Simulation summary

crystal & space group & system & functional & remark & result & observed \\
\hline
Ir & Fm$\bar{3}$m, No. 225 & - & rev-vdW-DF2 & - & cohesive energy 7.71 eV/atom & Ir (fcc, Fm-3m): cohesive energy 6.93 eV per atom (0 K) \\
reaction Ru(EtCp)2* → Ru(EtCp)* + (EtCp)* on Ru(0001) precovered with 1.3 (EtCp) per nm² & - & 1.59 nm² cell & rev-vdW-DF2 & this method missed its lab check on clean surfaces' barriers; the clean surface's value is doubtful; DFT didn't follow the whole path & energy of the transition state less that on the clean surface, both relative to the gas 0.13 eV & - \\
TiN & Fm-3m & dissolved Na, rich limits set by the pure elements or spontaneous vacancies, ignoring other compounds & PBEsol on r²SCAN geometries & the same calculation in r2SCAN missed its lab check & equilibrium activation energy of diffusion by Ti vacancies, from its most stable site (Ti-rich) 6.49 eV; equilibrium activation energy of diffusion by Ti vacancies, from its most stable site (N-rich) 3.95 eV & - \\
AlMe2Cl adsorbed on bare Si(100), with buckled dimers (p(2×2)) & - & coverage 0.85 per nm², intact & RPBE-D3//r²SCAN+rVV10 & the same calculation in r2SCAN+rVV10 missed its lab check; partly dissociated, with a bond stretched by over 18%; at best metastable, as a reacted form is lower in r2SCAN+rVV10 & adsorption energy (against half a free [AlMe2Cl]2 molecule) -1.10 eV & - \\
Si$_3$H$_8$* → SiH$_3$SiHSiH$_3$* + H* on the Si-terminated tetragonal MoSi$_2$(112) surface & - & - & RPBE//rev-vdW-DF2 & not checked against measurements & reaction energy (each species adsorbed separately) -1.22 eV & - \\
BHOC(CH3)(CHC(CH3)(O)) adsorbed on Mo(110) & - & - & rev-vdW-DF2 & - & shortest bond from adsorbate B to surface Mo 2.17 Å; shortest bond from adsorbate H to surface Mo 1.89 Å; shortest bond from adsorbate C to surface Mo 2.21 Å; shortest bond from adsorbate O to surface Mo 2.10 Å; B-H bond length within the adsorbate 1.31 Å; B-O bond length within the adsorbate 1.38 Å & - \\
W(110) surface reaction step Al(CH$_3$)$_2$(s) + WOCl$_4$(s) → Al(CH$_3$)$_2$Cl(s) + WOCl$_3$(s), with (s) denoting an adsorbed surface species & - & - & harmonic transition-state theory on optB88-vdW//rev-vdW-DF2 & the same calculation in rev-vdW-DF2 missed its lab check on barriers; the saddle is only one stage's, and another may be higher; the barrier may be too low, as DFT didn't follow the whole path; DFT didn't follow the whole path & log10 of the forward rate constant in s⁻¹ (200 °C, per site at unit coverages) 13.0; log10 of the forward rate constant in s⁻¹ (300 °C, per site at unit coverages) 12.7; log10 of the forward rate constant in s⁻¹ (400 °C, per site at unit coverages) 12.4; log10 of the backward rate constant in s⁻¹ (300 °C, per site at unit coverages) 4.5 & - \\
α-quartz SiO$_2$(0001) surface with 9.7 geminal OH groups per nm² & - & etch step (*O)2SiF2 + Cl2(g) → (*O)SiClF2 + *OCl (Cl2 breaking the Si-O back bond), 1.44 nm² cell & transition-state theory on HSE06-D3(BJ)//r²SCAN+rVV10 with a ωB97M-V cluster correction & r2SCAN+rVV10 missed its lab check on barriers; a lower path may exist & log10 of the rate of crossing the barrier in s⁻¹ (from the gas at 1 Torr, per free site, 25 °C) -50.3; log10 of the rate of crossing the barrier in s⁻¹ (from the gas at 1 Torr, per free site, 250 °C) -28.0; log10 of the rate of crossing the barrier in s⁻¹ (from the gas at 1 Torr, per free site, 600 °C) -15.9; log10 of the rate constant of crossing the barrier in s⁻¹ (from the adsorbed state, 25 °C) -45.5; log10 of the rate constant of crossing the barrier in s⁻¹ (from the adsorbed state, 250 °C) -21.1; log10 of the rate constant of crossing the barrier in s⁻¹ (from the adsorbed state, 600 °C) -8.2 & - \\
AlCpI adsorbed on Al/Co-terminated CoAl(110) & - & - & rev-vdW-DF2 & - & net Bader charge on the adsorbate -0.38 e; work function change on adsorption (one adsorbate per 0.91 nm²) -0.20 eV; highest harmonic wavenumber of the adsorbate 3044 cm-1 & - \\
non-crystalline In–Ga–Zn oxide with [In]:[Ga]:[Zn] = 2:1:1 & - & In atom (bonded to 5 O at 2.03 to 2.34 Å), defect-free, quenched sample 6 & r²SCAN with semicore states & such values missed their lab check, which had only other elements; a learned potential made the glass & quadrupole coupling C_Q of ¹¹⁵In -368 MHz & - \\
aqueous cleavage of the As-O bond of As(OH)2-OAs(OH)2 (a cluster model of the native oxide of a III-V compound of As) by HF with H3O⁺ & - & 3 further explicit waters, etchant at 1 mol/L, its parts already together, direct path with no adduct & LC-ωPBE-D3(BJ)/SMD//B3LYP-D4 & this method missed its lab check & Gibbs energy of the reactant complex relative to the separated reactants (25 °C) 17.9 kJ/mol; Gibbs energy of the transition state relative to the separated reactants (As-F forms, As-O breaks and 2 H transfers, 25 °C) 58.1 kJ/mol; Gibbs energy of the product complex relative to the separated reactants (25 °C) 6.6 kJ/mol & - \\
gallium zinc oxide (amorphous, 1 Ga per 1 Zn) & - & O atom (bonded to 3 Ga at 1.85 to 1.87 Å), defect-free, quenched sample 2 & r²SCAN with semicore states & such values missed their lab check; a learned potential made the glass & quadrupole coupling C_Q of ¹⁷O 4.83 MHz & - \\
monoclinic HfO$_2$ & - & In dopant on a Hf site (In$_\text{Hf}$), net spin 1 μB at charge 0 and 0 μB at charge -1 & HISS & the same atoms are lower as another defect; the host also self-traps holes; from an extrapolated curve; such barriers missed their lab check, and real ones can be far lower & classical capture barrier from the configuration-coordinate curves (hole capture at charge -1) 0.01 eV; Marcus capture barrier (hole capture at charge -1) 0.03 eV & - \\
reduced-density amorphous InGaZnO$_4$ (ρ = 5.24 g cm⁻³) & - & Ga atom (neighbours O at 1.80, 1.82 and 1.84 Å; H at 1.70 Å; nearest metal Ga at 3.11 Å; 1.7 Å from the defect) at an O vacancy holding one H (charge +1; as H on metal; the missing O was bonded to 2 Ga and 2 Zn; nearest metals Ga at 1.8 Å, Ga at 1.9 Å, Zn at 2.6 Å, Zn at 3.3 Å and Zn at 3.6 Å) & HSE06 ΔSCF on r²SCAN geometries & not checked against measurements; a learned potential made the glass; without the cell's charged background, about 0.2 eV higher per unit of positive charge & core-level Ga 2p binding-energy shift (relative to its element's mean in the defect-free film) 0.35 eV & - \\
w-Al$_{0.67}$Sc$_{0.33}$N(0001) capacitor (Al(111) electrodes, shorted, V = 0) & - & 10 cation planes thick, ordered alloy with zigzag chains of the rarer cation, fcc Al strained to fit the film, abrupt single-domain model & r²SCAN+rVV10 & not checked against measurements; an electrode reconstructed & out-of-plane polarization in the film's middle as a share of the bulk's 101 % & - \\
HfO$_2$ (polar orthorhombic, Pca2_1) with La on 6.25% of cation sites and O-site vacancies of which 1.56% of O sites are compensating and 1.56% uncompensated & - & stress-free, one quasi-random Hf30La2O62 cell, single domain, axis 1 the long one and 3 along the polarization as counted from fluorite & r²SCAN+rVV10 & not checked against measurements & piezoelectric constant e33 -1.53 C/m²; piezoelectric constant e31 -1.60 C/m²; piezoelectric constant e32 -1.56 C/m²; piezoelectric constant e15 -0.27 C/m²; piezoelectric constant e24 0.56 C/m² & - \\
non-crystalline In–Ga–Zn oxide with [In]:[Ga]:[Zn] = 2:2:1 & - & O atom (bonded to 1 In, 1 Ga and 1 Zn at 1.83 to 2.11 Å), defect-free, quenched sample 8 & r²SCAN with semicore states & such values missed their lab check; a learned potential made the glass & quadrupole coupling C_Q of ¹⁷O 3.26 MHz & - \\
gas-phase reaction Cr(CO)5(NMe3) → Cr(CO)5 + NMe3 & - & - & CCSD(T)//PBE0-D3(BJ) & the program warned about an electronic state & bond dissociation enthalpy at 298 K 143.6 kJ/mol & - \\
HfZrO$_4$ & Pc, No. 7 & La dopant on a Zr site (La$_\text{Zr}$), polar orthorhombic phase, Hf and Zr in alternate (001) planes, charge 0, spin 1/2, about C1 symmetry, nucleus: La with 8 O at 2.30 to 2.94 Å, part of the defect, 2.32 Å from the atom with the most spin & r²SCAN on HSE06 geometries & a lower, rearranged state exists; the isotropic part lacks core polarization & isotropic ¹³⁹La hyperfine coupling a 130 MHz; axial ¹³⁹La hyperfine coupling b (A∥ = a + 2b) 51.6 MHz & - \\
bare RuAl (110) substrate & - & surface Ru atom (bonded to 6 Al and 4 Ru, and to Hf of the adsorbate; 0.1 Å below the adsorbate-free surface's top heavy atom) beside reacted HfCl4 (split into Cl3Hf (on Al and Ru) and Cl (on Al and Ru)), coverage 1.00 per nm² & PBEsol ΔSCF on r²SCAN+rVV10 geometries & its lab check passed, but had no case like this; its calibration, in a metal, may not carry over; other products may be lower & core-level Ru 3d5/2 binding energy (from the Fermi level, calibrated to one measured line) 278.82 eV & - \\
[VOCl$_2$(H$_2$O)$_3$]⁺ in aqueous solution & - & octahedral, singlet & B3LYP-D4/C-PCM with 12 explicit outer waters & - & mean bond length from V to Cl 2.269 Å; mean bond length from V to oxo 1.565 Å; mean bond length from V to water 2.056 Å; number of hydrogen bonds donated to the outer waters 6; number of hydrogen bonds accepted from the outer waters 1 & - \\
V_O complex with 2 N replacing 2 neighboring O, near the a-SiO$_2$/a-InGaZnO$_4$ interface & - & 1.3 Å into the amorphous InGaZnO4 from interface 1 & hybrid DFT (HSE06) & one site in one model; one charge is only metastable; this method missed its lab check & transition level above valence band of amorphous InGaZnO4 (0/-1) 3.84 eV & - \\
zincblende GeSi & - & Cu dopant on a Ge site (Cu$_\text{Ge}$), ordered model, charge -1 & DFT (r2SCAN) & rough, as its electronic state depends on the k-points & displacement of Cu from the lattice site 0.05 Å & - \\
CuAu-ordered GaAlAs2 & P-4m2 & Fe on Ga's site, an ordered alloy & DD-RSH-CAM & - & distance from the Fe atom to its nearest neighbour, As (charge 0) 2.47 Å; displacement of the Fe atom from the lattice site (charge 0) 0.01 Å; distance from the Fe atom to its nearest neighbour, As (charge -1) 2.50 Å; displacement of the Fe atom from the lattice site (charge -1) 0.01 Å & - \\